Formula & Space group & System & Method & Remark & Result \\
\hline
Fe$_{3}$CoMn$_{2}$ & C2/m, #12 & +0.8% (001) biaxial strain & GGA-PBEsol & doubtful & D(E) averaged from about 0.2 eV below to about 0.2 eV above E$_{F}$ 1.246 states/eV per atom; spin polarization near the Fermi level 1.80 %; largest atomic spin magnetic moment 1.609 μ_B; E(ε) − E(0) 1.456 meV atom⁻¹; direction-averaged in-plane stress σ$_{ip}$ (positive for tension) 2.949 GPa \\
MgTi$_{2}$O$_{4}$ & Fd$\bar{3}$m, #227 & -3.6% (111) biaxial strain & GFN1-xTB (tight binding) & - & D(E) averaged from about 0.4 eV below to about 0.4 eV above E$_{F}$ 1.028 states/eV per atom; E(ε) − E(0) 17.63 meV atom⁻¹; direction-averaged in-plane stress σ$_{ip}$ (positive for tension) -9.368 GPa \\
ordered Mg$_{0.5}$Cd$_{0.5}$Se$_{0.75}$Te$_{0.25}$ & C2, #5 & - & HSE & - & calculated minimum direct band gap 2.355 eV \\
Cd2ZnO2Cl2 & C2/m & - & r²SCAN & - & mean atomic volume 17.5 Å3/atom \\